First-principles data

When Cr substituting for Mo (Cr(Mo)) in MoIr3 (P6_3/mmc, #194) (1 in 6) is calculated with LDA, the density of states N(E) averaged over approximately EF ± 0.4 eV is 0.678 states/eV per atom.
When Sn substituting for Si (Sn(Si)) in Ir2Si (Pnma, #62) (1 in 8) is calculated with HSEsol, the density of states N(E) averaged over approximately EF ± 0.4 eV is 0.318 states/eV per atom.
When Ge substituting for Al (Ge(Al)) in Rh3Al (I4/mmm, #139) (1 in 8) is calculated with r²SCAN, the density of states N(E) averaged over approximately EF ± 0.4 eV is 0.835 states/eV per atom.
When In4N2PAs (Cm, #8) is calculated with GGA-PBEsol, the density of states N(E) averaged over approximately EF ± 0.4 eV is 0.112 states/eV per atom.
When Cd substituting for Al (Cd(Al)) in CaMgAl4 (F-43m, #216) (25% Cd) is calculated with HSE, the density of states N(E) averaged over approximately EF ± 0.4 eV is 0.456 states/eV per atom.
We ran r²SCAN on Ru substituting for Fe (Ru(Fe)) in TaVFe4 (F-43m, #216) (1 in 16) and found that its density of states N(E) averaged over approximately EF ± 0.4 eV is 0.764 states/eV per atom, its spin polarization ratio near the Fermi energy is 36.45 %, its net spin magnetisation per cell is 37.5 Bohr magnetons and its maximum site-projected spin moment is 2.461 Bohr magnetons.
We ran r²SCAN on Mo2Co2Ni3Si8 (R3m, #160) and found that its density of states N(E) averaged over approximately EF ± 0.4 eV is 0.434 states/eV per atom.
We ran GGA-PBEsol on Re substituting for Y in YB6 (Pm-3m) (1 in 8) and found that its density of states N(E) averaged over approximately EF ± 0.4 eV is 0.130 states/eV per atom.
We ran r²SCAN+D3(BJ) on a neutral vacancy on the C sublattice (V(C)) in ZnC (P-3m1, #164) (36-atom cell) (remark: doubtful) and found that its density of states N(E) averaged over approximately EF ± 0.4 eV is 0.200 states/eV per atom.
We ran vdW-DF3-opt2 on Nb4NiPt (P4mm, #99) and found that its density of states N(E) averaged over approximately EF ± 0.4 eV is 0.870 states/eV per atom and its mixing enthalpy with respect to P4/nmm Nb2Pt and P4/nmm Nb2Ni is -8.132 meV/atom.
We ran GFN1-xTB (tight binding) on a neutral Mo antisite on the Nb site (Mo(Nb)) (site 2 of 2) in TaNb2MoS8 (Pmm2, #25) (24-atom cell) and found that its density of states N(E) averaged over approximately EF ± 0.4 eV is 0.631 states/eV per atom.
We ran r²SCAN on a neutral vacancy on the Y sublattice (V(Y)) in Y2ScAs2 (P4/mbm, #127) (30-atom cell) and found that its density of states N(E) averaged over approximately EF ± 0.4 eV is 0.581 states/eV per atom.